Task: estimate the GGA-PBE result for Mo3Pd [Pm-3m, no. 221].
Answer: density of states within about 0.2 eV of the Fermi level 0.822 states/eV per atom